Computed values

Pb2Sn4S4TeSe in Cm (1 + 1 superlattice) was studied in r²SCAN, where its theoretical density equals 5.657 g cm⁻³, its mean distance to the closest neighbouring atom equals 2.728 Å, its a equals 6.342 Å, its unit cell dimension b equals 18.20 Å, its cell parameter along the c axis equals 6.225 Å and its conventional-cell β equals 90.31 °.